crystal	space group	system	method	remark	result	measured
LiAg24Ca7F48	Cm	-	r2SCAN	-	ΔHf -2.02 eV per atom	-
Mo₂OsIrN (molybdenum osmium iridium nitride)	No. 51	(1 0 0) slab, slab: large	r2SCAN	-	r²SCAN ΔE_ads(N) -0.91 eV; r²SCAN ΔE_ads(O) -0.06 eV; r2SCAN adsorption energy of N relative to that of O -0.85 eV	-
Wadsley–Roth Nb₉O₂₁(PO₄)	No. 82	-	an optimally tuned hybrid with spin-orbit coupling	-	theoretical energy band gap 4.00 eV	-
CaLaPd₂Sb (calcium lanthanum palladium antimonide)	No. 44	-	r2SCAN	-	ρ 7.26 g/cm^3; energy above the lowest-energy combination of other phases 56 meV/atom; atomisation energy per atom 4.35 eV per atom; N(EF) 0.16 per eV per atom	-
ZnBe₂Se₃ (zinc beryllium selenide)	No. 44	-	HSE06 with spin-orbit coupling where it matters, at 300 K	-	HSE06 hole DOS mass 0.58 m_0	-
LaBiO2Te	Cmcm	-	r²SCAN+rVV10	-	average volume per atom 21.1 Å³/atom	-
BaPbBiSbO6	R3	-	HSE06	-	theoretical smallest valence-to-conduction band separation at the same k-point 3.71 eV; theoretical energy gap including spin-orbit interaction 2.78 eV	-
arsenolite (tetraarsenic hexoxide)	-	-	G0W0 with spin-orbit coupling	-	theoretical energy band gap 6.61 eV	band gap 4.0 eV (senarmontite type)
Hf₃In₂N₂ (hafnium indium nitride)	No. 166	(0001) slab	r2SCAN	-	Ead (intact H₂O, r2SCAN) -0.27 eV	-
actinium oxyfluoride	No. 166	-	r2SCAN	-	ρ 8.17 g/cm^3; energy above the lowest-energy combination of other phases -59 meV/atom; atomisation energy per atom 6.55 eV per atom	AcOF (CaF2 type, Fm-3m): density 8.28 g/cm³ (X-ray density from lattice constants, X-ray diffraction)
SrOsSi (strontium osmium silicide)	No. 129	-	r²SCAN+rVV10	-	average volume per atom 23.1 Å³/atom	-
MgAl2O4 spinel	Fd-3m	element: O	r²SCAN, initial state alone	-	mean initial-state EB(O 1s) 525.58 eV; maximum O 1s BE difference between sites (initial-state estimate) 0.00 eV	-
Ni₅OF₈	No. 2	-	r²SCAN+U	-	ρ 4.98 g/cm^3	-
Hf₃Te₄ (hafnium telluride)	No. 176	-	r²SCAN+rVV10	-	ΔHf -0.87 eV per atom	-
intermetallic W₂Ni₇Pd	No. 12	-	r2SCAN	-	shear elastic modulus 99 GPa; elastic modulus (E) 263 GPa	-
Pr2PdSn6	Cmmm	-	r2SCAN	4f moments left out	net magnetic moment μ 0.00 μB per atom	-
AlTaN₂ (aluminum tantalum nitride)	No. 194	-	r2SCAN	-	average volume per atom 9.4 Å³/atom	-
Li2Ca5(CO3)6·2H2O	P21/c	-	HSE06+D3	-	average volume per atom 10.8 Å³/atom	-
Gd₂MgGeO₆	No. 14	-	r2SCAN	-	ΔHf -3.08 eV per atom	-
RbK₂Tl₂In₂I₇	No. 139	-	r2SCAN	-	shear elastic modulus 6 GPa; elastic modulus (E) 15 GPa	-
Ti₇C₆N	No. 71	-	r2SCAN	-	average volume per atom 10.0 Å³/atom	-
La3GaN	Imma	-	r2SCAN	-	ΔHf -0.96 eV per atom	-
Nb₃MoCrSiB₂	No. 42	-	r2SCAN	-	compression modulus 250 GPa	-
Li₂Hf₃Te₇ (lithium hafnium telluride)	No. 146	-	r²SCAN+rVV10	-	net magnetic moment μ 0.00 μB per atom	-